hybrid DFT (HSE06) gives a gallium-vacancy complex (V_Si–Ga_Si) in silicon-I (charge 0, spin 1/2, about Cs symmetry, nucleus: Si with 4 Si at 2.36 Å, 5.92 Å from the atom with the most spin) (remark: the isotropic part lacks core polarization) a ²⁹Si isotropic hyperfine coupling constant of -10.6 MHz and a ²⁹Si anisotropic HFCC A_aniso (A∥ = A_iso + 2A_aniso) of -1.58 MHz.
PBEsol on HSE06 geometries gives B on Si's site next to O on C's site in 4H-SiC (P63mc) (4H polytype, charge 0, spin 1/2, on the hexagonal site of C and the quasi-cubic site of Si, about Cs symmetry, nucleus: Si with 1 O at 1.85 Å and 3 C at 1.85 to 1.86 Å, 3.6 Å from the atom with the most spin, mean of 2 alike) (remark: rough, as it's sensitive to the k-mesh; the isotropic part lacks core polarization) a ²⁹Si isotropic hyperfine coupling constant of -26.8 MHz and a ²⁹Si anisotropic HFCC A_aniso (A∥ = A_iso + 2A_aniso) of -4.77 MHz.